Calculated properties

GW (G₀W₀@PBE) run on MgH4O2Cl2 (space group C2/m), +3.38% shear strain between [001] and [010] finished: calculated minimum direct energy gap = 8.447 eV